First-principles data

r2SCAN+rVV10 gives Be4O(SO4)3 [F-43c, cubic] a formation energy of -2.1 eV per atom.

r2SCAN+rVV10 predicts that BaBe2Cl6 [C2] has a formation energy of -2.1 eV per atom.